{"formula": "C4H12Mo5N2O16", "sg": "C2/c, No. 15", "xc": "r2SCAN+U+rVV10", "electric field gradient Vzz at N [×10²¹ V/m²]": -2.99, "quadrupole asymmetry parameter for nitrogen": 0.89, "modulus of the nitrogen nuclear quadrupole coupling e²Qq/h [MHz]": 1.48, "highest ν_NQR(N) [MHz]": 1.44}
{"formula": "Co3LaSi2", "sg": "P6/mmm, No. 191", "xc": "r²SCAN", "electric field gradient Vzz at La [×10²¹ V/m²]": 24.0, "quadrupole asymmetry parameter for lanthanum": 0.00, "modulus of the lanthanum nuclear quadrupole coupling e²Qq/h [MHz]": 120, "highest ν_NQR(La) [MHz]": 25.6, "electric field gradient Vzz at Co [×10²¹ V/m²]": 2.53, "quadrupole asymmetry parameter for cobalt": 0.71}
{"formula": "TbCu4Au", "sg": "F-43m", "xc": "r²SCAN", "electric field gradient Vzz at Tb [×10²¹ V/m²]": 0.00, "electric field gradient Vzz at Cu [×10²¹ V/m²]": -3.75, "quadrupole asymmetry parameter for copper": 0.00, "modulus of the copper nuclear quadrupole coupling e²Qq/h [MHz]": 19.9, "highest ν_NQR(Cu) [MHz]": 9.97, "electric field gradient Vzz at Au [×10²¹ V/m²]": 0.00}
{"formula": "PdGe14Si17", "sg": "Pm, No. 6", "xc": "r²SCAN", "electric field gradient Vzz at Pd [×10²¹ V/m²]": 13.6, "quadrupole asymmetry parameter for palladium": 0.61, "modulus of the palladium nuclear quadrupole coupling e²Qq/h [MHz]": 216, "highest ν_NQR(Pd) [MHz]": 61.0}
{"formula": "InCu2Ba", "sg": "P6_3/mmc, No. 194", "xc": "r²SCAN", "electric field gradient Vzz at Ba [×10²¹ V/m²]": -12.2, "quadrupole asymmetry parameter for barium": 0.00, "modulus of the barium nuclear quadrupole coupling e²Qq/h [MHz]": 69.8, "highest ν_NQR(Ba) [MHz]": 34.9, "electric field gradient Vzz at Cu [×10²¹ V/m²]": 6.12, "quadrupole asymmetry parameter for copper": 0.00}
{"formula": "TaKCs2Po4", "sg": "I-42m, No. 121", "xc": "r2SCAN+rVV10", "electric field gradient Vzz at Po [×10²¹ V/m²]": 8.97, "quadrupole asymmetry parameter for polonium": 0.15}
{"formula": "C11H11N3O", "sg": "P-1, No. 2", "xc": "r2SCAN+rVV10", "electric field gradient Vzz at O [×10²¹ V/m²]": -14.0, "quadrupole asymmetry parameter for oxygen": 0.42, "modulus of the oxygen nuclear quadrupole coupling e²Qq/h [MHz]": 8.66, "highest ν_NQR(O) [MHz]": 2.52}
{"formula": "Ti3O3N2", "sg": "Cmcm, No. 63", "xc": "r²SCAN", "electric field gradient Vzz at N [×10²¹ V/m²]": -0.71, "quadrupole asymmetry parameter for nitrogen": 0.41, "modulus of the nitrogen nuclear quadrupole coupling e²Qq/h [MHz]": 0.353, "highest ν_NQR(N) [MHz]": 0.301}
{"formula": "ScZnInGa", "sg": "Pmmm", "xc": "r²SCAN", "electric field gradient Vzz at Ga [×10²¹ V/m²]": 7.47, "quadrupole asymmetry parameter for gallium": 0.08, "modulus of the gallium nuclear quadrupole coupling e²Qq/h [MHz]": 30.9, "highest ν_NQR(Ga) [MHz]": 15.5}
{"formula": "CsSrRhO3", "sg": "C2/m", "xc": "r²SCAN", "electric field gradient Vzz at Cs [×10²¹ V/m²]": -12.8, "quadrupole asymmetry parameter for cesium": 0.38, "modulus of the cesium nuclear quadrupole coupling e²Qq/h [MHz]": 1.06, "highest ν_NQR(Cs) [MHz]": 0.224, "electric field gradient Vzz at Sr [×10²¹ V/m²]": 2.74, "quadrupole asymmetry parameter for strontium": 0.53}
{"formula": "Rh3RuZr4", "sg": "P4/mmm, No. 123", "xc": "r²SCAN", "electric field gradient Vzz at Ru [×10²¹ V/m²]": 1.06, "quadrupole asymmetry parameter for ruthenium": 0.00, "modulus of the ruthenium nuclear quadrupole coupling e²Qq/h [MHz]": 11.8, "highest ν_NQR(Ru) [MHz]": 3.55}
{"formula": "NpCdRa2O6", "sg": "Fm-3m, No. 225", "xc": "r2SCAN+U", "electric field gradient Vzz at Ra [×10²¹ V/m²]": -0.007, "quadrupole asymmetry parameter for radium": 0.00, "electric field gradient Vzz at Cd [×10²¹ V/m²]": 0.033, "quadrupole asymmetry parameter for cadmium": 0.00, "electric field gradient Vzz at O [×10²¹ V/m²]": 3.96, "quadrupole asymmetry parameter for oxygen": 0.00}
{"formula": "Y2GeS5", "sg": "P2_1/c, No. 14", "xc": "r²SCAN", "electric field gradient Vzz at Ge [×10²¹ V/m²]": 6.59, "quadrupole asymmetry parameter for germanium": 0.98, "modulus of the germanium nuclear quadrupole coupling e²Qq/h [MHz]": 31.2, "highest ν_NQR(Ge) [MHz]": 4.78}
{"formula": "La6N5S", "sg": "C2/m, No. 12", "xc": "r²SCAN", "electric field gradient Vzz at S [×10²¹ V/m²]": 0.37, "quadrupole asymmetry parameter for sulfur": 0.66, "modulus of the sulfur nuclear quadrupole coupling e²Qq/h [MHz]": 0.614, "highest ν_NQR(S) [MHz]": 0.328}
{"formula": "BiZnMg6", "sg": "Amm2, No. 38", "xc": "r²SCAN", "electric field gradient Vzz at Zn [×10²¹ V/m²]": -3.21, "quadrupole asymmetry parameter for zinc": 0.71, "modulus of the zinc nuclear quadrupole coupling e²Qq/h [MHz]": 9.47, "highest ν_NQR(Zn) [MHz]": 2.63, "electric field gradient Vzz at Bi [×10²¹ V/m²]": -15.5, "quadrupole asymmetry parameter for bismuth": 0.96}
{"formula": "ZnPt3Sc3", "sg": "Cmcm, No. 63", "xc": "r²SCAN", "electric field gradient Vzz at Zn [×10²¹ V/m²]": 11.5, "quadrupole asymmetry parameter for zinc": 0.47, "modulus of the zinc nuclear quadrupole coupling e²Qq/h [MHz]": 34.0, "highest ν_NQR(Zn) [MHz]": 9.81}